Calculations on C18H10F2N2O4 (space group P-1) (at 3 GPa) with r2SCAN+D3(BJ) yield a lowest ω_opt(Γ) (< 0 if imaginary) of 74.44 cm⁻¹.